FeAl (space group Pm3̄m), neutral Al-on-Fe antisite, Fe-rich limit, 32-atom supercell
functional: revPBE
remark: doubtful: it includes the strain energy of another functional's geometry
formation energy: 1.23 eV

ordered Sc₀.₅Al₀.₅N (space group P4/mmm), neutral Sc-site vacancy, 32-atom supercell
functional: HSE06
computed widest gap near the Fermi level: 2.423 eV
computed gap between filled and empty levels: 0.000 eV

NbWSe₄ (space group P3̄m1), vanadium on the W site, 1 out of 6
functional: PBE+D3(BJ)
lattice constant a: 3.349 Å
lattice constant c: 25.28 Å
mean distance from the doped site to its 6 nearest neighbours: 2.500 Å
change in volume per atom: -0.317 %

Zr₂GeSiO₈ (space group P4̄m2), neutral Ge-on-Zr antisite, vs. pure elements, 24 atoms/cell
functional: PBEsol
remark: doubtful
formation energy: 6.00 eV